We ran PBE on tetragonal nitinol (TiNi) (No. 123) (remark: doubtful: the cell and its end members may not have kept one structure) and found that its mixing energy relative to Ti and Ni in the Fm-3m structure is -386.1 meV per atom.
We ran r²SCAN on the point defect V_Sc⁰ (site 2 of 2) in tetragonal ordered Sc0.5Ga0.25Al0.25N (No. 82) (32 atoms per supercell) and found that its highest spin moment of any atom is 0.170 μB.